First-principles data

Q: What does r²SCAN+rVV10 give for Y4PBr6 (Pbam)?
A: The electronic DOS at the Fermi energy is 0.18 per eV per atom.

Task: estimate the r²SCAN+rVV10 result for Zr3Sn2S8 (C2/m).
Answer: electric field gradient Vzz at Sn 3.89 ×10²¹ V/m² and quadrupole asymmetry parameter for tin 0.96

Q: What does r2SCAN give for TaV4W3 (Pmmm)?
A: The Drude plasma energy ħΩ_p is 6.54 eV, the r.m.s. Fermi speed is 4.85 ×10⁵ m/s, the product of electrical resistivity ρ and carrier mean free path λ is 6.17 ×10⁻¹⁶ Ω m², the ωp,min is 5.60 eV, the highest plasma frequency ωp in any direction is 7.41 eV and the ρ × λ (best axis) is 4.71 ×10⁻¹⁶ Ω m².

Q: What does r2SCAN give for Y2ZrRu3 (Cmmm)?
A: The lightness (L*) is 73, the CIELAB a* is 3, the b* coordinate in CIELAB colour space is 8 and the CIELAB chroma C* is 9.